Calculated properties

We ran Meep, on r²SCAN with the gap of HSE06 on rhombohedral Nb₃LaSr₃O₁₂ in R3 and found that its efficiency η of a metalens zone (λ = 365 nm) is 73.9 %.
We ran Meep, on r²SCAN with the gap of HSE06 on orthorhombic InScTe₃ in Cmc2₁ and found that its efficiency η of a metalens zone (λ = 365 nm) is 12.2 %.
We ran Meep, on r²SCAN with the gap of HSE06 on MgSnAsP in I212121 and found that its efficiency η of a metalens zone (λ = 365 nm) is 12 %.
We ran Meep, on r²SCAN with the gap of HSE06 on calcite-type InBO₃ in R3̄c and found that its efficiency η of a metalens zone (λ = 365 nm) is 39.2 %.